Computed values

Q: What does CCSD(T)//ωB97X-D3(BJ) give for the gas-phase EI fragmentation pathway SiF4(NH3) + e⁻ → [SiF4]⁺ + NH3 + 2e⁻ (remark: not checked against measurements)?
A: The thermochemical threshold at 0 K is 15.82 eV.

Task: estimate the PBE0-D3(BJ)//ωB97X-D3(BJ) result for the gas-phase dissociative ionization e⁻ + Sn(hmds)2 → Sn(hmds)⁺ + hmds + 2 e⁻ (hmds: bis(trimethylsilyl)amido) (remark: not checked against measurements).
Answer: thermochemical threshold at 0 K 8.97 eV

Q: What does PBE0-D3(BJ)//ωB97X-D3(BJ) give for the dissociative (e,2e) reaction of gas-phase CFI2 leading to neutral CI2 and the F⁺ ion (remark: not checked against measurements)?
A: The thermochemical threshold at 0 K is 21.86 eV.

Q: What does r2SCAN-D4//ωB97X-D3(BJ) give for the dissociative attachment process e + CH2FCN → F⁻ + CH2CN in the gas phase (parent molecule: fluoroacetonitrile) (remark: not checked against measurements)?
A: The thermochemical threshold at 0 K is 0.65 eV.

Q: What does PBE0-D3(BJ)//ωB97X-D3(BJ) give for the gas-phase ion-pair formation e⁻ + LaCl2(NHMe) → LaCl2⁻ + NHMe⁺ (rearranged) + e⁻ (remark: not checked against measurements)?
A: The thermochemical threshold at 0 K is 8.77 eV.

Q: What does r2SCAN-D4//ωB97X-D3(BJ) give for electron-impact ion-pair formation from gas-phase Co(CO)2(NO)(PH3) producing Co(CO)(NO)(PH3)⁻ and CO⁺ (remark: not checked against measurements)?
A: The thermochemical threshold at 0 K is 14.47 eV.

Q: What does B2GP-PLYP-D3(BJ)//ωB97X-D3(BJ) give for the gas-phase ion-pair formation e⁻ + V(O)Me3 → VMe3⁺ (rearranged) + O⁻ + e⁻ (remark: not checked against measurements)?
A: The thermochemical threshold at 0 K is 12.44 eV.

Task: estimate the r2SCAN-D4//ωB97X-D3(BJ) result for the dissociative attachment process e + MoBr(CO)3 → Br + Mo(CO)3⁻ in the gas phase (remark: not checked against measurements).
Answer: thermochemical threshold at 0 K 1.76 eV

Task: estimate the B2GP-PLYP-D3(BJ)//ωB97X-D3(BJ) result for electron-impact ion-pair formation of Co⁺ and Br⁻ from gas-phase CoBr (remark: not checked against measurements; the double hybrid and the other functionals disagree; spin-contaminated; an electronic state is unsure).
Answer: thermochemical threshold at 0 K 6.86 eV

Q: What does PBE0-D3(BJ)//ωB97X-D3(BJ) give for the gas-phase dissociative electron attachment e⁻ + Ir(allyl)(CO)3 → Ir(CO)3 + allyl⁻ (remark: not checked against measurements)?
A: The thermochemical threshold at 0 K is 2.39 eV.

Task: estimate the PBE0-D3(BJ)//ωB97X-D3(BJ) result for the OH⁺ + SnH2 + 2e⁻ fragmentation channel of gas-phase SnH2(OH) under electron impact (remark: not checked against measurements).
Answer: thermochemical threshold at 0 K 15.67 eV

Task: estimate the PBE0-D3(BJ)//ωB97X-D3(BJ) result for the gas-phase reaction e + SnF → Sn⁺ + F + 2e (remark: not checked against measurements).
Answer: thermochemical threshold at 0 K 11.97 eV